Computed values

Task: estimate the r²SCAN+U result for B7Fe3O14 (space group Cc).
Answer: average partial charge on iron by Bader partitioning 1.65 e, average partial charge on boron by Bader partitioning 2.44 e and average partial charge on oxygen by Bader partitioning -1.57 e

Task: estimate the r2SCAN meta-GGA result for CFe2Ge2La2 (space group C2/m).
Answer: average partial charge on lanthanum by Bader partitioning 1.55 e, average partial charge on iron by Bader partitioning 0.19 e, average partial charge on germanium by Bader partitioning -1.01 e and average partial charge on carbon by Bader partitioning -1.47 e

Q: What does r²SCAN+U give for Fe3O16P4Sb (space group Pm)?
A: The average partial charge on iron by Bader partitioning is 1.88 e, the average partial charge on antimony by Bader partitioning is 2.55 e, the average partial charge on phosphorus by Bader partitioning is 3.87 e and the average partial charge on oxygen by Bader partitioning is -1.48 e.

Task: estimate the r²SCAN+rVV10 result for AsCa2PRb2 (space group P4mm).
Answer: average partial charge on rubidium by Bader partitioning 0.72 e, average partial charge on calcium by Bader partitioning 1.37 e, average partial charge on arsenic by Bader partitioning -2.08 e and average partial charge on phosphorus by Bader partitioning -2.11 e

Task: estimate the r2SCAN meta-GGA result for CuPd6W (space group P4/mmm).
Answer: average partial charge on tungsten by Bader partitioning 1.21 e, average partial charge on palladium by Bader partitioning -0.24 e and average partial charge on copper by Bader partitioning 0.23 e

Q: What does r2SCAN meta-GGA give for As2Co2Y (space group I4/mmm)?
A: The average partial charge on yttrium by Bader partitioning is 1.72 e, the average partial charge on cobalt by Bader partitioning is -0.08 e and the average partial charge on arsenic by Bader partitioning is -0.78 e.

Q: What does r2SCAN meta-GGA give for HfMo6Nb (space group Amm2)?
A: The average partial charge on hafnium by Bader partitioning is 1.12 e, the average partial charge on niobium by Bader partitioning is 0.60 e and the average partial charge on molybdenum by Bader partitioning is -0.29 e.

Q: What does r2SCAN meta-GGA give for Au2Mn3Pd3 (space group Cmmm)?
A: The average partial charge on manganese by Bader partitioning is 0.91 e, the average partial charge on palladium by Bader partitioning is -0.43 e and the average partial charge on gold by Bader partitioning is -0.72 e.

Task: estimate the r2SCAN meta-GGA result for Al3SbTi12 (space group Pmmm).
Answer: average partial charge on titanium by Bader partitioning 0.51 e, average partial charge on aluminum by Bader partitioning -1.44 e and average partial charge on antimony by Bader partitioning -1.84 e

Task: estimate the r²SCAN+rVV10 result for CrS8Zr3 (space group R-3m).
Answer: average partial charge on chromium by Bader partitioning 1.42 e, average partial charge on zirconium by Bader partitioning 2.17 e and average partial charge on sulfur by Bader partitioning -0.99 e

Task: estimate the r2SCAN meta-GGA result for MnPd5Zn2 (space group I4/mmm).
Answer: average partial charge on manganese by Bader partitioning 0.95 e, average partial charge on palladium by Bader partitioning -0.39 e and average partial charge on zinc by Bader partitioning 0.49 e

Q: What does r2SCAN meta-GGA give for MgPt4Zn2Ge (space group P4/mmm)?
A: The average partial charge on magnesium by Bader partitioning is 1.65 e, the average partial charge on platinum by Bader partitioning is -0.87 e, the average partial charge on zinc by Bader partitioning is 0.60 e and the average partial charge on germanium by Bader partitioning is 0.63 e.

Task: estimate the r²SCAN+rVV10 result for In5MgSe8 (space group F-43m).
Answer: average partial charge on magnesium by Bader partitioning 1.65 e, average partial charge on indium by Bader partitioning 1.19 e and average partial charge on selenium by Bader partitioning -0.95 e

Q: What does r²SCAN+U give for SrVO3 (space group Cmcm)?
A: The average partial charge on strontium by Bader partitioning is 1.65 e, the average partial charge on vanadium by Bader partitioning is 2.11 e and the average partial charge on oxygen by Bader partitioning is -1.25 e.

Task: estimate the r2SCAN meta-GGA result for CaHfIr2 (space group P4/mmm).
Answer: average partial charge on calcium by Bader partitioning 1.31 e, average partial charge on hafnium by Bader partitioning 1.83 e and average partial charge on iridium by Bader partitioning -1.57 e

Q: What does r2SCAN meta-GGA give for AgO6TlV2 (space group C2/c)?
A: The average partial charge on thallium by Bader partitioning is 0.85 e, the average partial charge on silver by Bader partitioning is 0.81 e, the average partial charge on vanadium by Bader partitioning is 2.24 e and the average partial charge on oxygen by Bader partitioning is -1.02 e.

Task: estimate the r²SCAN+U result for F8NiSr2 (space group C2/m).
Answer: average partial charge on strontium by Bader partitioning 1.74 e, average partial charge on nickel by Bader partitioning 1.92 e and average partial charge on fluorine by Bader partitioning -0.68 e

Task: estimate the r²SCAN+U result for BaPuCl6 (space group R-3).
Answer: average partial charge on barium by Bader partitioning 1.67 e, average partial charge on plutonium by Bader partitioning 2.32 e and average partial charge on chlorine by Bader partitioning -0.66 e

Task: estimate the r²SCAN+rVV10 result for C10H6Cd2O10 (space group C2/c).
Answer: average partial charge on cadmium by Bader partitioning 1.45 e, average partial charge on hydrogen by Bader partitioning 0.47 e, average partial charge on carbon by Bader partitioning 0.68 e and average partial charge on oxygen by Bader partitioning -1.25 e

Task: estimate the r2SCAN meta-GGA result for Ag2Ba3Mg4 (space group C2/m).
Answer: average partial charge on barium by Bader partitioning 1.03 e, average partial charge on magnesium by Bader partitioning 0.24 e and average partial charge on silver by Bader partitioning -2.02 e

Q: What does r2SCAN meta-GGA give for N4ScTaTi2 (space group P2/m)?
A: The average partial charge on scandium by Bader partitioning is 1.76 e, the average partial charge on titanium by Bader partitioning is 1.81 e, the average partial charge on tantalum by Bader partitioning is 2.11 e and the average partial charge on nitrogen by Bader partitioning is -1.87 e.

Task: estimate the r2SCAN meta-GGA result for AlNi14V (space group P4/mmm).
Answer: average partial charge on vanadium by Bader partitioning 1.15 e, average partial charge on nickel by Bader partitioning -0.23 e and average partial charge on aluminum by Bader partitioning 2.11 e

Task: estimate the r2SCAN meta-GGA result for Ca5Rh2Zn5 (space group C2/m).
Answer: average partial charge on calcium by Bader partitioning 1.34 e, average partial charge on rhodium by Bader partitioning -1.47 e and average partial charge on zinc by Bader partitioning -0.75 e

Task: estimate the r²SCAN+rVV10 result for C8H8N2O (space group P-1).
Answer: average partial charge on carbon by Bader partitioning 0.36 e, average partial charge on hydrogen by Bader partitioning 0.13 e, average partial charge on oxygen by Bader partitioning -1.26 e and average partial charge on nitrogen by Bader partitioning -1.33 e

Task: estimate the r²SCAN+rVV10 result for C10H4O9Sr2 (space group C2/c).
Answer: average partial charge on strontium by Bader partitioning 1.71 e, average partial charge on hydrogen by Bader partitioning 0.36 e, average partial charge on carbon by Bader partitioning 0.69 e and average partial charge on oxygen by Bader partitioning -1.30 e

Task: estimate the r2SCAN meta-GGA result for W2RhB2 (space group P4/mbm).
Answer: average partial charge on tungsten by Bader partitioning 0.97 e, average partial charge on rhodium by Bader partitioning -0.65 e and average partial charge on boron by Bader partitioning -0.64 e

Task: estimate the r2SCAN meta-GGA result for Ga4MgPt2Sc (space group Amm2).
Answer: average partial charge on scandium by Bader partitioning 1.62 e, average partial charge on magnesium by Bader partitioning 1.62 e, average partial charge on platinum by Bader partitioning -1.83 e and average partial charge on gallium by Bader partitioning 0.10 e

Task: estimate the r2SCAN meta-GGA result for Mg5In2Al (space group I4/mmm).
Answer: average partial charge on magnesium by Bader partitioning 1.28 e, average partial charge on indium by Bader partitioning -1.30 e and average partial charge on aluminum by Bader partitioning -3.80 e

Task: estimate the r2SCAN meta-GGA result for Zr3Ru2Ag (space group P4/mmm).
Answer: average partial charge on zirconium by Bader partitioning 1.48 e, average partial charge on ruthenium by Bader partitioning -1.65 e and average partial charge on silver by Bader partitioning -1.15 e

Q: What does r2SCAN meta-GGA give for BaGa4Ir2Rh (space group R-3m)?
A: The average partial charge on barium by Bader partitioning is 1.20 e, the average partial charge on rhodium by Bader partitioning is -0.49 e, the average partial charge on iridium by Bader partitioning is -1.25 e and the average partial charge on gallium by Bader partitioning is 0.44 e.

Task: estimate the r2SCAN meta-GGA result for BiLuO3 (space group R3c).
Answer: average partial charge on lutetium by Bader partitioning 2.19 e, average partial charge on bismuth by Bader partitioning 1.87 e and average partial charge on oxygen by Bader partitioning -1.35 e

Q: What does r²SCAN+rVV10 give for DyLiTe2 (space group P-3m1)?
A: The average partial charge on lithium by Bader partitioning is 0.90 e, the average partial charge on dysprosium by Bader partitioning is 1.75 e and the average partial charge on tellurium by Bader partitioning is -1.32 e.